clean (0001) facet of Ru, reaction acetone → C3H5O* + H* (by C-H scission), 1.01 nm² of surface per supercell
functional: rev-vdW-DF2//r2SCAN+rVV10
remark: not checked against measurements
reaction energy from the separated reactants to the adsorbed products, with the surface annealed: -1.62 eV

Ge(100)-2×1 with the dangling bond of every dimer atom saturated by one H, etch step (*Ge)GeF3 + HCl(g) → *GeH + GeClF3(g) (HCl breaking the last Ge-Ge back bond; once the site has reacted with 2 HF), simulation box with 1.28 nm² in-plane area
functional: HSE06-D3(BJ)//r2SCAN+rVV10
remark: not checked against measurements; may include the relief of strain in an etched pit; other bonds change too
ΣE(isolated products) − ΣE(isolated reactants): 1.50 eV
energy of the adsorbed products relative to the separated reactants: 1.05 eV

hydroxylated monoclinic ZrO2 (-111) surface with a bridging OH density of 4.5 nm⁻², reaction Ru(chd)(CO)3 → Ru(chd)(CO)2* + CO (Ru(chd)(CO)3 = tricarbonyl(1,3-cyclohexadiene)ruthenium), 1.33 nm² of surface per supercell
functional: ωB97M-V//r2SCAN+rVV10
remark: not checked against measurements
ΔE_rxn (separated reactants → adsorbed products): -0.24 eV
ΔE_r for non-interacting reactants going to non-interacting products: 0.02 eV
E_des of the gaseous product: 0.26 eV

otherwise H-covered Si(110), reaction Br* + H* → HBr(g) (recombinative desorption) at two top atoms that surface each other across a trough (Si-Br and Si-H), 1.25 nm² cell
functional: rev-vdW-DF2//r2SCAN+rVV10
remark: not checked against measurements
energy of reaction to the separated products: 3.11 eV
ΔE_r to the adsorbed product state, prior to desorption: 2.76 eV
desorption energy of the gas-phase product: 0.35 eV